First-principles data

formula	case	method	remark	bond dissociation energy at 0 K [eV]
gas-phase dissociation MgH(NHMe) → MgH + NHMe	-	PBE0-D3(BJ)//ωB97X-D3(BJ)	not checked against measurements	2.97
cleavage of the MoF–S bond in gas-phase MoSF	-	PBE0-D3(BJ)//ωB97X-D3(BJ)	not checked against measurements	4.49
cleavage of the AsH–F bond in gas-phase AsHF	-	PBE0-D3(BJ)//ωB97X-D3(BJ)	not checked against measurements	4.14
gas-phase dissociation GaMe2(PH3) → GaMe(PH3) + CH3	-	PBE0-D3(BJ)//ωB97X-D3(BJ)	not checked against measurements	1.66
cleavage of the HOPO2OH–H bond in gas-phase H3PO4	parent molecule: phosphoric acid	CCSD(T)//ωB97X-D3(BJ)	not checked against measurements	4.91
cleavage of the AlI2–Br bond in gas-phase AlBrI2	-	B2GP-PLYP-D3(BJ)//ωB97X-D3(BJ)	not checked against measurements	4.07
gas-phase dissociation Sn(allyl)2 → Sn(allyl) + allyl	-	PBE0-D3(BJ)//ωB97X-D3(BJ)	not checked against measurements	1.71
NiCl(NH2)(g) dissociating to NiCl(g) and NH2(g)	-	CCSD(T)//ωB97X-D3(BJ)	not checked against measurements	3.29
gas-phase dissociation TiCpBr2 → TiBr2 + Cp	-	B2GP-PLYP-D3(BJ)//ωB97X-D3(BJ)	not checked against measurements	4.15
cleavage of the Ga(NH2)2–H bond in gas-phase GaH(NH2)2	-	ωB97M-V//ωB97X-D3(BJ)	not checked against measurements	3.56
cleavage of the SiF–H bond in gas-phase SiHF	-	CCSD(T)//ωB97X-D3(BJ)	not checked against measurements	3.16
the gas-phase dissociation AlMe(OEt) → Al(OEt) + CH3	-	CCSD(T)//ωB97X-D3(BJ)	not checked against measurements	1.33
gas-phase dissociation InMe2(NSi2H6) → InMe(NSi2H6) + CH3	-	PBE0-D3(BJ)//ωB97X-D3(BJ)	not checked against measurements	2.61
gas-phase dissociation InMe3(OMe2) → InMe2(OMe2) + CH3	-	r²SCAN-D4//ωB97X-D3(BJ)	not checked against measurements	2.52
the gas-phase dissociation V(NMe2) → V + NMe2	-	r²SCAN-D4//ωB97X-D3(BJ)	not checked against measurements; a ground state's spin is unsure	3.49
cleavage of the CFCl2–Cl bond in gas-phase CFCl3	-	B2GP-PLYP-D3(BJ)//ωB97X-D3(BJ)	not checked against measurements	3.08